Simulation summary

formula & system & method & remark & initial-state O 1s binding-energy shift (relative to its element's mean in the defect-free film) [eV] & initial-state O 1s binding-energy shift (relative to the same atom without the defect) [eV] \\
\hline
amorphous InGaZnO4 cooled from the melt at 3 K/ps & O atom (bonded to 1 In and 2 Ga; 2.68 Å from the defect) at interstitial H (charge -1; as a hydroxyl; nearest metals Ga at 2.5 Å, Zn at 2.5 Å, In at 2.6 Å, In at 2.6 Å and Zn at 3.3 Å) & DFT-r2SCAN & not checked against measurements; a learned potential made the glass; it may ionize in a larger cell; metals trap two of the electrons, and in HSE06 such forms are almost never as stable as charge +1; without the cell's charged background, about 0.2 eV higher per unit of positive charge; with the core hole its sign may differ & -0.18 & -0.10 \\
amorphous In-Ga-Zn oxide (In:Ga:Zn = 2:1:1) & O atom (bonded to 1 In, 1 Ga and 1 Zn; 3.13 Å from the defect) at an O vacancy holding one H (charge -1; as H on metal; the missing O was bonded to 3 In and 1 Zn; nearest metals Ga at 1.6 Å, In at 1.7 Å, In at 2.4 Å, Zn at 3.0 Å and In at 3.6 Å) & DFT-r2SCAN & not checked against measurements; a learned potential made the glass; metals trap two of the electrons, and in HSE06 such forms are almost never as stable as charge +1; without the cell's charged background, about 0.2 eV higher per unit of positive charge; with the core hole its sign may differ & -0.36 & 0.01 \\
amorphous In2O3 (a-In2O3) & O atom (bonded to 4 In; 3.94 Å from the defect) at an O vacancy (charge 0; the missing O was bonded to 4 In; nearest metals In at 1.6 Å, In at 1.8 Å, In at 2.4 Å, In at 2.5 Å and In at 3.7 Å) & DFT-r2SCAN & not checked against measurements; a learned potential made the glass; with the core hole its sign may differ & 0.07 & -0.06 \\
amorphous Ga-Zn-O with Ga:Zn = 1:5 & O atom (bonded to 1 Ga and 3 Zn; to 1 Ga and 2 Zn without the defect; 3.23 Å from the defect) at interstitial H (charge -1; as H on metal; nearest metals Zn at 1.6 Å, Zn at 2.7 Å, Zn at 2.8 Å, Zn at 3.0 Å and Zn at 3.2 Å) & DFT-r2SCAN & not checked against measurements; a learned potential made the glass; usually not the lowest form at this charge; includes a lasting rearrangement of the glass; without the cell's charged background, about 0.2 eV higher per unit of positive charge; with the core hole its sign may differ & -0.21 & 0.08 \\
amorphous Ga-Zn oxide (Ga:Zn = 1:1) & O atom (bonded to 1 Ga and 2 Zn; 3.42 Å from the defect) at an O vacancy holding one H (charge -1; as H on metal; the missing O was bonded to 2 Ga and 2 Zn; nearest metals Ga at 1.5 Å, Ga at 1.6 Å, Zn at 1.9 Å, Zn at 2.4 Å and Zn at 2.9 Å) & DFT-r2SCAN & not checked against measurements; a learned potential made the glass; metals trap two of the electrons, and in HSE06 such forms are almost never as stable as charge +1; without the cell's charged background, about 0.2 eV higher per unit of positive charge; with the core hole its sign may differ & -0.63 & -0.21 \\
a-In–Ga–Zn–O with cation ratio In:Ga:Zn = 1:3:6 & O atom (bonded to 1 In and 3 Zn; 3.39 Å from the defect) at interstitial H (charge +1; as a hydroxyl; nearest metals Zn at 2.5 Å, In at 2.5 Å, Zn at 2.8 Å, In at 2.8 Å and Zn at 2.8 Å) & DFT-r2SCAN & not checked against measurements; a learned potential made the glass; without the cell's charged background, about 0.2 eV higher per unit of positive charge; with the core hole its sign may differ & 0.36 & 0.49 \\
amorphous In-Zn-O with In:Zn = 5:1 & O atom (bonded to 2 In and 1 Zn; to 3 In and 1 Zn without the defect; 2.62 Å from the defect) at an O vacancy (charge 0; the missing O was bonded to 4 In; nearest metals In at 2.1 Å, In at 2.2 Å, In at 2.6 Å, In at 2.7 Å and Zn at 3.3 Å) & DFT-r2SCAN & not checked against measurements; a learned potential made the glass; the structure isn't a minimum in HSE06; with the core hole its sign may differ & 0.56 & 0.02 \\
a-In–Ga–Zn–O with cation ratio In:Ga:Zn = 3:1:1 & O atom (bonded to 3 In; 3.14 Å from the defect) at interstitial H (charge +1; as a hydroxyl; nearest metals Zn at 2.4 Å, In at 2.6 Å, Ga at 2.7 Å, In at 3.1 Å and In at 3.1 Å) & DFT-r2SCAN & not checked against measurements; a learned potential made the glass; without the cell's charged background, about 0.2 eV higher per unit of positive charge; with the core hole its sign may differ & -0.47 & 0.03 \\
amorphous Ga-Zn oxide (Ga:Zn = 2:1) & O atom (bonded to 2 Ga and 1 Zn; 2.96 Å from the defect) at an O vacancy (charge +2; the missing O was bonded to 2 Ga and 1 Zn; nearest metals Zn at 2.6 Å, Ga at 2.9 Å, Ga at 3.0 Å, Ga at 3.1 Å and Ga at 3.2 Å) & DFT-r2SCAN & not checked against measurements; a learned potential made the glass; without the cell's charged background, about 0.2 eV higher per unit of positive charge; with the core hole its sign may differ & 0.46 & 0.26 \\
a-In–Ga–Zn–O with cation ratio In:Ga:Zn = 2:1:2 & O atom (bonded to 1 In and 2 Zn; 3.06 Å from the defect) at interstitial H (charge -1; as H on metal; nearest metals In at 1.8 Å, Zn at 1.8 Å, In at 3.0 Å, Zn at 3.1 Å and Zn at 3.2 Å) & DFT-r2SCAN & not checked against measurements; a learned potential made the glass; usually not the lowest form at this charge; without the cell's charged background, about 0.2 eV higher per unit of positive charge; with the core hole its sign may differ & -0.57 & 0.19 \\
a-In–Ga–Zn–O with cation ratio In:Ga:Zn = 5:1:3 & O atom (bonded to 3 In and 1 Zn; to 3 In without the defect; 3.73 Å from the defect) at an O vacancy holding one H (charge -1; as H on metal; the missing O was bonded to 3 In and 1 Zn; nearest metals In at 1.7 Å, Zn at 2.1 Å, In at 2.5 Å, In at 2.6 Å and In at 3.4 Å) & DFT-r2SCAN & not checked against measurements; a learned potential made the glass; it may ionize in a larger cell; metals trap two of the electrons, and in HSE06 such forms are almost never as stable as charge +1; without the cell's charged background, about 0.2 eV higher per unit of positive charge; with the core hole its sign may differ & -0.32 & -0.28 \\
a-In–Ga–Zn–O with cation ratio In:Ga:Zn = 5:1:6 & O atom (bonded to 1 In and 3 Zn; 3.08 Å from the defect) at an O vacancy holding one H (charge -1; as H on metal; the missing O was bonded to 2 In and 2 Zn; nearest metals Zn at 1.8 Å, In at 2.0 Å, Zn at 2.3 Å, In at 2.7 Å and In at 3.7 Å) & DFT-r2SCAN & not checked against measurements; a learned potential made the glass; it may ionize in a larger cell; metals trap two of the electrons, and in HSE06 such forms are almost never as stable as charge +1; without the cell's charged background, about 0.2 eV higher per unit of positive charge; with the core hole its sign may differ & 0.20 & -0.08 \\